First-principles data

| Formula | Symmetry | System | Method | Remark | Result |
|---|---|---|---|---|---|
| CaPbTe2 | P4/mmm | neutral hydrogen in an interstitial position (H_i), pure-element reservoirs, 32-atom supercell | MACE-MPA-0 (machine-learned potential) | - | ΔEf 1.16 eV |
| Al2SbAs | P-4m2 | tin on the arsenic site (SnAs), site fraction 1/8 | PBE+D3(BJ) | doubtful: it includes the strain energy of another functional's geometry | energy of substitution 1.70 eV |
| Cu2InAl3 | Fmm2 | neutral In-on-Cu antisite, 36-atom cell | PBE | - | average displacement of first-nearest-neighbor atoms away from the defect site 0.159 Å; displacement d_max of the most displaced host atom 0.288 Å |
| PZT 50/50 | I4/m | - | PBE | - | V/N 13.4 Å³/atom |
| CsCaBrCl2 | P4/mmm | - | WC | doubtful: it includes the strain energy of another functional's geometry | mixing energy relative to CsCaBr3 and CsCaCl3 in the Pm-3m structure 2.509 meV/atom |
| MoSeTe | P-3m1 | two-dimensional (2D) nanosheet, 2 ML | r²SCAN | - | electron affinity (EA) 4.42 eV |
| cristobalite-type boron phosphate | - | neutral oxygen monovacancy (VO), pure-element reservoirs, 30-atom supercell | MACE-MPA-0 (machine-learned potential) | - | ΔEf 4.88 eV |
| Na2TaNbO6(11-20) surface | R-3 | d_slab = 11.1 Å | HSE06@PBE | - | calculated energy band gap 4.63 eV |